At the B3LYP-D4/C-PCM with no outer waters level, [Ge(C₂H₃O₂)(OH)₃(H₂O)] in aqueous solution (trigonal bipyramidal, singlet, ligand bound by 1 carboxyl O; ligand, in any protonation state: acetate) shows a bond distance between the germanium centre and the carboxyl O donor atom of 1.924 Å, a shortest distance from Ge to a coordinated hydroxide oxygen of 1.776 Å, a longest Ge–OH bond length of 1.786 Å and a Ge–OH2 bond length of 2.101 Å. At the B3LYP-D4/C-PCM with no outer waters level, [Ge(C₂H₃O₂)(OH)₄]⁻ in aqueous solution (trigonal bipyramidal, singlet, ligand bound by 1 carboxyl O; ligand, in any protonation state: acetate) shows a bond distance between the germanium centre and the carboxyl O donor atom of 2.149 Å, a shortest distance from Ge to a coordinated hydroxide oxygen of 1.787 Å and a longest Ge–OH bond length of 1.834 Å.